DFT results

At the DFT (r2SCAN) level, rhombohedral BiSc2Se in R-3m shows a formation energy of -1.3 eV/atom. At the hybrid DFT (HSE06) level, hexagonal ordered Sn0.5Si0.5 in P6_3mc shows a formation energy of 0.2 eV/atom. At the DFT (r2SCAN) level, ErGa6 in P4/nbm shows a formation energy of -0.3 eV/atom. At the r²SCAN+rVV10 level, ZnGaSnAs3 in C2221 shows a formation energy of -0.3 eV/atom. At the r²SCAN+rVV10 level, monoclinic BiSnCs5P2 in P2_1/c shows a formation energy of -0.5 eV/atom. According to DFT (r2SCAN), orthorhombic BaSiI in Pmm2 has a formation energy of -1.2 eV/atom. According to DFT (r2SCAN), monoclinic Bi3Al2GaInAs in Cm has a formation energy of -0.1 eV/atom. According to r²SCAN+rVV10, tetragonal SnZnO2 in P4_2/m has a formation energy of -1.4 eV/atom.